- K2TlInO4 (space group P2/m), neutral Tl vacancy, 32-atom cell, from the pure elements: BLYP+D3(BJ) (remark: doubtful: it includes the strain energy of another functional's geometry) ΔE_f 6.22 eV